Calculated properties

AuAsSe (P2_1/c, No. 14)
functional: r²SCAN+rVV10
exfoliation energy: 25.9 meV/Å²
per-atom exfoliation energy: 148 meV atom⁻¹
ionization potential (IP) of the isolated layer: 5.37 eV

arsenic trisulfide (P-1, No. 2)
functional: r²SCAN+rVV10
exfoliation energy: 17.2 meV/Å²
per-atom exfoliation energy: 87 meV atom⁻¹
vacuum level difference between the two sides of the monolayer: 0.03 eV
layer thickness z_max − z_min from atomic coordinates: 2.49 angstrom